Computed values

* an O vacancy in amorphous InGaZnO4 of low density (5.24 g/cm³): r²SCAN (remark: a learned potential made the glass; not checked against measurements; the RPA puts such levels lower in energy) sample-to-sample standard deviation of the ε(+2/0) charge transition level, each charge state at its most stable site 0.12 eV